an isolated pair of neutral Te and Ta atoms, lowest electronic state found, the interaction energy over the bare nuclei's repulsion | scalar-relativistic r²SCAN (remark: not checked against measurements) | screening function of the repulsive pair potential at 0.9 Å 0.00755 | screening function of the repulsive pair potential at 1 Å 0.00536
an isolated pair of neutral He and Zn atoms, lowest electronic state found, the interaction energy over the bare nuclei's repulsion | scalar-relativistic r²SCAN (remark: not checked against measurements) | screening function of the repulsive pair potential at 1.2 Å 0.00792 | screening function of the repulsive pair potential at 1.3 Å 0.00612 | screening function of the repulsive pair potential at 1.4 Å 0.00484 | screening function of the repulsive pair potential at 1.5 Å 0.00390 | screening function of the repulsive pair potential at 1.6 Å 0.00317 | screening function of the repulsive pair potential at 1.8 Å 0.00214
isolated system of one neutral ruthenium atom and one neutral iridium atom, Φ = V/VC, with VC the bare-nucleus Coulomb repulsion, lowest electronic state found | scalar-relativistic r²SCAN (remark: not checked against measurements; lacks spin-orbit coupling, which matters here) | screening function of the repulsive pair potential at 1.1 Å 0.00324 | screening function of the repulsive pair potential at 1.2 Å 0.00210 | screening function of the repulsive pair potential at 1.3 Å 0.00132 | screening function of the repulsive pair potential at 1.4 Å 0.000798 | screening function of the repulsive pair potential at 1.5 Å 0.000449 | screening function of the repulsive pair potential at 1.6 Å 0.000221
isolated system of one neutral lithium atom and one neutral iron atom, Φ = V/VC, with VC the bare-nucleus Coulomb repulsion, lowest electronic state found | scalar-relativistic r²SCAN (remark: not checked against measurements) | screening function of the repulsive pair potential at 1.3 Å 0.00411 | screening function of the repulsive pair potential at 1.4 Å 0.00278 | screening function of the repulsive pair potential at 1.5 Å 0.00170 | screening function of the repulsive pair potential at 1.6 Å 0.000778 | screening function of the repulsive pair potential at 1.8 Å -0.000650 | screening function of the repulsive pair potential at 2 Å -0.00160
isolated system of one neutral chlorine atom and one neutral titanium atom, Φ = V/VC, with VC the bare-nucleus Coulomb repulsion, lowest electronic state found | scalar-relativistic r²SCAN (remark: not checked against measurements; r2SCAN's free Ti atom has a configuration that isn't the lowest in CCSD(T)) | screening function of the repulsive pair potential at 0.8 Å 0.0283 | screening function of the repulsive pair potential at 0.9 Å 0.0194 | screening function of the repulsive pair potential at 1 Å 0.0136 | screening function of the repulsive pair potential at 1.1 Å 0.00994 | screening function of the repulsive pair potential at 1.2 Å 0.00708 | screening function of the repulsive pair potential at 1.3 Å 0.00476
isolated system of one neutral nickel atom and one neutral lutetium atom, Φ = V/VC, with VC the bare-nucleus Coulomb repulsion, lowest electronic state found | scalar-relativistic r²SCAN (remark: not checked against measurements) | screening function of the repulsive pair potential at 1.3 Å 0.00113 | screening function of the repulsive pair potential at 1.4 Å 0.000662 | screening function of the repulsive pair potential at 1.5 Å 0.000344 | screening function of the repulsive pair potential at 1.6 Å 0.000135 | screening function of the repulsive pair potential at 1.8 Å -9.52e-05 | screening function of the repulsive pair potential at 2 Å -0.000193
isolated system of one neutral zirconium atom and one neutral lanthanum atom, Φ = V/VC, with VC the bare-nucleus Coulomb repulsion, lowest electronic state found | scalar-relativistic r²SCAN (remark: not checked against measurements) | screening function of the repulsive pair potential at 0.8 Å 0.0153 | screening function of the repulsive pair potential at 0.9 Å 0.0109 | screening function of the repulsive pair potential at 1 Å 0.00799
an isolated pair of neutral H and Si atoms, lowest electronic state found, the interaction energy over the bare nuclei's repulsion | scalar-relativistic r²SCAN (remark: not checked against measurements) | screening function of the repulsive pair potential at 0.6 Å 0.104 | screening function of the repulsive pair potential at 0.7 Å 0.0719 | screening function of the repulsive pair potential at 0.8 Å 0.0458 | screening function of the repulsive pair potential at 0.9 Å 0.0252 | screening function of the repulsive pair potential at 1 Å 0.00955 | screening function of the repulsive pair potential at 1.1 Å -0.00214